Computed values

Task: estimate the DFT-LDA result for the (110) surface plane of Heusler Co2MnSi (Fm-3m, no. 225) (5.9 Å thick layer).
Answer: net magnetization 1.1 Bohr magnetons per atom

Q: What does DFT (r2SCAN) give for the (010) surface plane of orthorhombic GdScSi2 (Amm2, no. 38) (12.5 Å thick layer)?
A: The net magnetization is 2.0 Bohr magnetons per atom.

Q: What does DFT (PBE) give for a (110)-oriented slab of HfVO4 (thickness ≈ 7 Å, indexed as {100} in the underlying tetragonal cell)?
A: The net magnetization is 0.2 Bohr magnetons per atom.

Q: What does DFT (r2SCAN) give for the (100) surface plane of monoclinic Mn2AlSb (P21, no. 4) (14.8 Å thick layer)?
A: The net magnetization is 1.5 Bohr magnetons per atom.

Task: estimate the r²SCAN+D3(BJ)-ATM result for the (001) surface of Mo4GaS8 (F-43m) (9.7 Å film).
Answer: net magnetization 0.1 Bohr magnetons per atom

Q: What does DFT (PBE) give for ScTiBiAlO6 (R3)?
A: The net magnetization is 0.1 Bohr magnetons per atom.

Task: estimate the DFT (r2SCAN) result for a (100) film of MnP (about 10 Å thick, with B for the outermost P).
Answer: net magnetization 1.0 Bohr magnetons per atom

Task: estimate the DFT (PBE) result for the (100) surface plane of tetragonal LiMnAs (P4/nmm, no. 129) (7.6 Å thick layer) (remark: not the ground state).
Answer: net magnetization 0.8 Bohr magnetons per atom

Q: What does DFT (PBE) give for a (110) film of NiW (about 9 Å thick, with Mn for the outermost W)?
A: The net magnetization is 0.7 Bohr magnetons per atom.

Task: estimate the DFT (PBE) result for TiAlGa2O6 (R3).
Answer: net magnetization 0.1 Bohr magnetons per atom

Task: estimate the DFT-LDA result for a 2D form of 1T-chromium ditelluride (P-3m1, no. 164) (2 ML).
Answer: net magnetization 0.8 Bohr magnetons per atom

Q: What does DFT (r2SCAN) give for tetragonal TiCo (P4/mmm, no. 123)?
A: The net magnetization is 0.4 Bohr magnetons per atom.

Q: What does LDA+U give for MnCrAl2O4Cl4 (Fmm2)?
A: The net magnetization is 0.6 Bohr magnetons per atom.

Task: estimate the DFT (PBEsol) result for the (100) surface of MnFeB2 (Pmn21) (8.9 Å film).
Answer: net magnetization 0.8 Bohr magnetons per atom

Task: estimate the DFT-LDA result for orthorhombic FeCoPd2 (Pmmm, no. 47).
Answer: net magnetization 1.4 Bohr magnetons per atom

Q: What does RPBE give for a (001)-oriented slab of elemental iron (Fe) (≈7-Å-thick layer)?
A: The net magnetization is 2.7 Bohr magnetons per atom.